DFT results

[PBEsol] FeAu2Sb in I4/mmm (remark: not the ground state): average volume per atom = 17 Å^3/atom
[HSE06] TaRuSi in Cmcm (remark: doubtful: it includes the strain energy of another functional's geometry): formation enthalpy = -0.7 eV/atom